| compound | space group | case | theory | remark | atomic volume [Å^3/atom] |
|---|---|---|---|---|---|
| Ag₂InGaSeTe₃ | No. 1 | at 4 GPa | r2SCAN | doubtful: this method may have relaxed the cell to another structure than the given one | 28.0 |